Calculated properties

[DFT (r2SCAN)] wurtzite AlN in P63mc, Ca on Al's site next to Ti on Al's site, charge 0: Bader charge of N (one atom 3.6 Å from the defect's centre) = -2.32 e, Bader charge of Al (one atom 3.8 Å from the defect's centre) = 2.40 e, Bader charge of Al (mean over 2 atoms 4.1 Å from the defect's centre) = 2.40 e, Bader charge of N (one atom 4.3 Å from the defect's centre) = -2.40 e, Bader charge of Al (mean over 2 atoms 4.4 Å from the defect's centre) = 2.40 e
[RPBE on rescaled rev-vdW-DF2 geometries] atomic B adsorbate on the NiSi (010) facet terminated by both Ni and Si, axes b < a < c, 1.7 B atoms/nm², most stable site (remark: the same calculation in rev-vdW-DF2 missed its lab check on pure metals): adsorption energy (B taken from gaseous BH3 minus 3/2 H2, negative if exothermic) = -0.24 eV
[r2SCAN+rVV10] low-cristobalite SiO2(101) (single-silanol coverage: 4.9 nm⁻²), band of the C-C stretch of CH2 bonded to two C (mixed with the bend of CH bonded to two C and Ir; the 4th highest in wavenumber of 4 such; one mode per cell) at the reacting site after the step O-H* + Ir(EtCp)(cod) → O-Ir(cod)* + EtCpH (cod = 1,5-cyclooctadiene), 1.6 nm² cell (remark: such values missed their lab check in r2SCAN+rVV10; the product may have lower forms): harmonic wavenumber = 794 cm-1
[B3LYP-D4/C-PCM with no outer waters] aqueous species Au(CH2N5)(OH)⁻, linear, singlet, ligand bound by 1 ring N; ligand, in any protonation state: 5-aminotetrazolate: bond length from Au to the ligand's ring N = 2.022 Å, bond length from Au to hydroxide = 2.014 Å
[B3LYP-D4/C-PCM with no outer waters] [MoO(C4H4O6)(OH)(H2O)2] in aqueous solution, distorted octahedral, doublet, ligand bound by 1 alcohol O and 1 carboxyl O, protonated at alcohol O and carboxyl O; ligand, in any protonation state: L-tartrate: highest harmonic wavenumber = 3797 cm-1
[rev-vdW-DF2] clean rutile TiO2 (110) surface, ordered monolayer of the amine C10H6F17N (R-NH2 → RNH2*, R = 1H,1H,2H,2H-perfluorodecyl), 3.49 molecules per nm², 2 per cell (remark: this kind of calculation missed its lab check; sensitive to the slab's thickness; such tilts were far too large): mean tilt of the tails from the surface normal = 28 degrees
[DFT (r2SCAN)] Be at the Σ5 (310)[001] symmetric tilt grain boundary in fcc Cu, substituting for Cu 2.1 Å from the boundary plane, one solute atom per 0.81 nm² (remark: this method missed its lab check): segregation energy from a substitutional site in bulk Cu (negative if bound) = 0.00 eV
[HSE06 on r2SCAN geometries] amorphous Ga-Zn oxide (Ga:Zn = 2:1), O atom (bonded to 3 Ga at 1.86 to 1.88 Å) (the 2nd highest in coupling of 3 such), defect-free, quenched sample 8 (remark: such values missed their lab check; a learned potential made the glass): quadrupole coupling C_Q of ¹⁷O = 5.75 MHz
[r2SCAN ΔSCF on r2SCAN+rVV10 geometries] bare TiN(100) surface, surface Ti atom (bonded to 5 N, and to Cl of the adsorbate; 0.1 Å below the adsorbate-free surface's top heavy atom; one of 3 alike) beside the adsorbed product of the step ZrCl4 → ZrCl3* + Cl*, coverage 0.86 per nm² (remark: its lab check passed, but had no case like this; its calibration, in a metal, may not carry over; the product may have lower forms): core-level Ti 2p3/2 binding energy (from the Fermi level, calibrated to one measured line) = 454.79 eV
[RPBE] O diffusion along the Σ9 (221)[1-10] STGB in fcc Ag (remark: the same calculation in r2SCAN missed its lab check): energy of the substitutional O above the most stable state of O there = 0.27 eV, energy of the interstitial O above the most stable state of O there = 0.00 eV
[binary-encounter-Bethe (BEB) theory on G0W0 levels//ωB97X-D3(BJ)] gaseous Pd(PMe3), name: (trimethylphosphine)palladium (remark: not checked against measurements): electron-impact ionization rate coefficient (Maxwellian electrons, kT = 2 eV) = 2.2e-15 m³/s, electron-impact ionization rate coefficient (Maxwellian electrons, kT = 3 eV) = 1.1e-14 m³/s, electron-impact ionization rate coefficient (Maxwellian electrons, kT = 5 eV) = 4.9e-14 m³/s, electron-impact ionization rate coefficient (Maxwellian electrons, kT = 10 eV) = 2e-13 m³/s
[ωB97M-V/SMD//B3LYP-D4] the aqueous cleavage of the Ge-Ge bond of Ge(GeH3)3-GeH3 (a cluster model of germanium) by NH2O⁻, 3 further explicit waters, etchant at 1 mol/L, direct path with no adduct (remark: this method missed its lab check; ωB97M-V's barriers for Ge and SiGe are far above those from measured etch rates): Gibbs energy barrier at 25 °C (largest rise from the reactants or any minimum reached first) = 130.6 kJ/mol, log10 of the Eyring rate per bond in s⁻¹ (25 °C, 1 mol/L of etchant) = -10.1, log10 of the second-order Eyring rate constant per bond in L mol⁻¹ s⁻¹ (25 °C, dilute limit) = -10.1
[HSE06-D3(BJ) on r2SCAN+rVV10 geometries] anti-aligned bilayer CdBr2 under interlayer sliding (initial stacking AbC AcB, final stacking AbC BaC), sites lettered from the bottom, anions in capitals (remark: not checked against measurements): change in the electrostatic potential step (vacuum above minus below) = 11.6 mV, switchable 2D polarization (half the magnitude of the change in the vertical dipole per area) = 0.051 pC/m
[DD-RSH-CAM] galena (PbS), H_S: distance from the H atom to its nearest neighbour, Pb (charge +1) = 2.26 Å, displacement of the H atom from the lattice site (charge +1) = 0.93 Å
[DFT (r2SCAN)] amorphous In-Zn-O with In:Zn = 2:1, O atom (bonded to 3 In and 1 Zn; 3.00 Å from the defect) at interstitial H (charge -1; as H on metal; nearest metals In at 1.8 Å, In at 1.8 Å, In at 3.2 Å, In at 3.5 Å and In at 3.6 Å) (remark: not checked against measurements; a learned potential made the glass; usually not the lowest form at this charge; includes a lasting rearrangement of the glass; without the cell's charged background, about 0.2 eV higher per unit of positive charge; with the core hole its sign may differ): initial-state O 1s binding-energy shift (relative to its element's mean in the defect-free film) = -0.14 eV, initial-state O 1s binding-energy shift (relative to the same atom without the defect) = 0.07 eV
[DFT (PBEsol)] diffusion of the pair of substitutional Cl and a vacancy on Ru sites along the Σ3 (112)[1-10] symmetric tilt grain boundary in CsCl-type RuAl (remark: not checked against measurements): segregation energy from the same defect in bulk RuAl (negative if bound) = -1.58 eV
[harmonic transition-state theory on r2SCAN+rVV10//rev-vdW-DF2] CH3CHCHC* → CH2CHCHC* + H* on Si-terminated HfSi(210) (b < c < a) (remark: the same calculation in rev-vdW-DF2 missed its lab check on barriers): log10 of the forward rate constant in s⁻¹ (200 °C) = 3.7, log10 of the forward rate constant in s⁻¹ (300 °C) = 5.2, log10 of the forward rate constant in s⁻¹ (400 °C) = 6.3, log10 of the backward rate constant in s⁻¹ (300 °C, per site at unit coverages) = 7.7
[RPBE//rev-vdW-DF2] reaction RhCp(CO)2* → Rh(cyclo[CCHCHCHCH])(CO)2* + H* on Rh(211) precovered with 7.3 CO per nm², 1.78 nm² cell (remark: the barrier may be too high, as the path starts above the reactants' lowest state; the clean surface was searched harder than the layer): energy of the transition state less that on the clean surface, both relative to the gas = 2.82 eV
[DFT (r2SCAN)] Si vacancy with added H near the interface of Si3N4 on Si(001), 1.2 Å into the Si from interface 1 (remark: one site in one model; includes a wider rearrangement of the stack; its rebonding leaves an atom further out short of a bond; the passivant doesn't stay bonded at the defect; its depth differs with its charge; not checked against measurements): binding energy (positive if bound) relative to a free H atom (charge 0 before and after) = 2.55 eV
[r2SCAN on HSE06 geometries] 3C-SiC, N_C-B_C complex, 3C polytype, charge +1, spin 1/2, about Cs symmetry, nucleus: C with 4 Si at 1.87 to 1.89 Å, 3.1 Å from the atom with the most spin, mean of 2 alike: net spin on the atom (in its Voronoi cell) = 0.023 electrons
[r2SCAN+rVV10] free-standing (010) slab of polar orthorhombic (Pca21) HfO2 with 6 cation layers, polar axis c, 2×1 cell, bare, doped with 1 Ti for Hf per 53 Å² cell, dopants in the outermost cation layer at the face with the higher vacuum level before doping (remark: not checked against measurements): mean effective coordination number of Ti = 4.2, mean bond length of Ti = 1.883 Å, mean Bader charge of Ti = 2.27 e, mean change in the bond vectors far from the dopants = 0.00 Å
[r2SCAN with a full core hole] amorphous In-Ga-Zn oxide (In:Ga:Zn = 3:2:1), O atom (neighbours Ga at 1.83 Å (which has 4 O), In at 2.05 Å (5 O), In at 2.14 Å (6 O)), defect-free, quenched sample 1, 1 eV broadening, energy scale calibrated to ZnO's measured peak (remark: such values missed their lab check; a learned potential made the glass): onset of the O K-edge absorption (where the cross-section reaches 0.25 Mb) = 531.83 eV, centroid of the O K-edge absorption (over 528 to 548 eV) = 538.37 eV, peak energy of the O K-edge absorption (1st of 3 peaks) = 534.5 eV, peak energy of the O K-edge absorption (2nd of 3 peaks) = 536.4 eV, peak energy of the O K-edge absorption (3rd of 3 peaks) = 541.8 eV
[DD-r2SCAN] Si, O_i-Te_Si complex, net spin 0 μB at charge +2 and 1 μB at charge +1: transition level above valence band (+2/+1) = 0.71 eV, transition level below conduction band (+2/+1) = 0.44 eV
[ωB97M-V//ωB97X-D3(BJ)] protolytic elimination of CH3CHCH2 from Pt(CH2CHCH2)2 + CH3SH to form Pt(CH2CHCH2)(CH3S) in the gas phase (remark: this method missed its lab check on activation energies): activation enthalpy at 298 K (from separated reactants, singlet path) = 14.5 kJ/mol
[ωB97M-V/SMD//B3LYP-D4] the aqueous cleavage of the Ti-O bond of Ti(OH)F2-OTi(OH)3 (a cluster model of TiO2) by HCl, 3 further explicit waters, etchant at 1 mol/L, its parts already together, a path on which the metal first binds the new group (remark: this method missed its lab check; includes the metal's uptake of water; the metal may hold too few waters; forms with a further bridge, which can be much lower, were left out): electronic energy of the reactant complex relative to the separated reactants = -109.0 kJ/mol, electronic energy of the intermediate relative to the separated reactants (with the bond whole and a new group other than water on the metal) = -100.6 kJ/mol, electronic energy of the second transition state relative to the separated reactants (Ti-O breaks) = -70.2 kJ/mol, electronic energy of the product complex relative to the separated reactants = -95.3 kJ/mol
[r2SCAN on r2SCAN+rVV10 geometries] 2H-WSe2 (P63/mmc) with a substitutional Br_Se density of 6.7×10²⁰ cm⁻³ (2.08% of the Se sublattice), bulk layered crystal, periodic array of neutral dopants, at the undoped r2SCAN+rVV10 lattice, no spin-orbit coupling (remark: not checked against measurements): shift on doping of the lowest level into which the conduction band edge splits = -0.141 eV, spectral weight of the lowest level into which the conduction band edge splits = 45 %, shift on doping of the second-lowest level into which the conduction band edge splits = -0.025 eV, spectral weight of the second-lowest level into which the conduction band edge splits = 41 %, shift on doping of the third-lowest level into which the conduction band edge splits = 0.046 eV, spectral weight of the third-lowest level into which the conduction band edge splits = 9 %
[rev-vdW-DF2] clean rutile SnO2 (110) surface, ordered monolayer of the carboxylic acid C7H5F9O2 (R-COOH → RCOO* + H*, R = 1H,1H,2H,2H-perfluorohexyl, H* on a surface anion) (remark: this kind of calculation missed its lab check; sensitive to the slab's thickness): packing density with the lowest energy per molecule (out of 1.86, 2.33 and 3.11) = 1.86 molecules/nm²
[DFT (r2SCAN)] polar o-ZrO2 co-doped on the cation sublattice with Sc (6.25%) and W (3.12%), stress-free, one quasi-random Zr29Sc2WO64 cell (remark: not checked against measurements): mean optical permittivity = 5.08
[r2SCAN+rVV10 on r2SCAN geometries] amorphous GeSe with one added W atom, charge +3, Fermi level at mid-gap, mean over cells' lowest sites (remark: not checked against measurements; a learned potential made the glass): solution energy (against bulk W) = 1.91 eV, solution energy (against a free W atom) = -6.45 eV
[RPBE//r2SCAN+rVV10] monoclinic HfO2(001) hydroxylated to 7.6 bridging OH/nm², reaction O-Zr(C5H5)(NMe2)2* + H2O → O-Zr(C5H5)(NMe2)(OH)* + HNMe2 (co-reactant's ligand exchange; following O-H* + ZrCp(NMe2)3 → O-Zr(C5H5)(NMe2)2* + HNMe2; the grafted Zr is bonded to two O and one OH of the surface), 1.06 nm² cell (remark: r2SCAN+rVV10 missed its lab check on barriers; a higher saddle may lie on the way; the barrier may be largely the molecule's release from another site; the path ends above the lowest product, and the step's own rise may be far lower): overall barrier (largest rise from any state to a later one, desorption included) = 0.84 eV
[LAK on r2SCAN+rVV10 geometries] 2H-MoS2 (space group P63/mmc) doped with 2.3×10²¹ cm⁻³ zirconium occupying 12.5% of the molybdenum sites, bulk layered crystal, periodic array of neutral dopants, at the undoped r2SCAN+rVV10 lattice, no spin-orbit coupling (remark: not checked against measurements): Fermi level below the valence band edge (undoped host with as many holes in jellium) = 0.898 eV
[rev-vdW-DF2] AlHCl* → AlCl* + H* on D0₂₃-ZrAl3(110), Al-terminated: Al-H distance in the transition state (breaking bond) = 3.19 Å, magnitude of the transition state's imaginary frequency (rigid slab) = 288 cm-1, net Bader charge on the adsorbate in the transition state = -0.95 e, zero-point correction to the forward barrier = -0.06 eV